RPBE//rev-vdW-DF2 predicts that the conversion of cyclo[CH(SiCl3)CHCHCHCH](ads) to Cp(ads) and SiCl3(ads) on TiSi(210) terminated by silicon (cell setting b < c < a) (remark: not checked against measurements) has a reaction energy with each species adsorbed separately of -1.37 eV. optB88-vdW//r2SCAN+rVV10 predicts that the reaction Hthd → C11H19O2* + H* (in which further bonds part too; Hthd = 2,2,6,6-tetramethyl-3,5-heptanedione (enol)) on bare W(110) surface (supercell area of 1.48 nm²) (remark: not checked against measurements; other bonds change too) has a ΔE_r for forming the adsorbed products from the non-interacting reactants of -3.09 eV.